DFT results

At the r2SCAN meta-GGA level, Au₄C₃Ta₅ (R3̄m, #166) shows a bulk modulus of 205 GPa.
According to r²SCAN+rVV10, Al₂GaV (I4/mmm, #139) has a formation energy of -0.23 eV per atom.
At the r2SCAN meta-GGA level, AlGeRu₂(210) surface (Fm3̄m, #225) shows a surface energy of 2.28 J/m².
According to r2SCAN meta-GGA, the (012) surface of Ta3NbNi2 (Fmm2) (no spin) has a surface energy of 2.92 J/m².
According to r2SCAN meta-GGA, Ge₄Hf₅(101) surface (Pnma, #62) has a work function of 4.09 eV.
According to r2SCAN meta-GGA, beta-B₂HfO₅ has a shear modulus of 147 GPa and a Young's modulus of 367 GPa.
At the r2SCAN meta-GGA level, BrMg₂P₃ (C2/c, #15) shows a density of 2.69 g/cm³, an energy above competing phases of 76 meV/atom and a cohesive energy of 3.25 eV/atom.
According to r2SCAN meta-GGA, Hg3Sc7N6 (P-3m1) has a mean surface energy of the equilibrium shape of 1.06 J/m², a share of the equilibrium shape on its main form of face of 56 %, a flatness of the equilibrium shape of 1.69, an elongation of the equilibrium shape of 1, a sphericity of the equilibrium shape of 0.81 and a formation energy of a 5 nm particle of -1.550 eV per atom.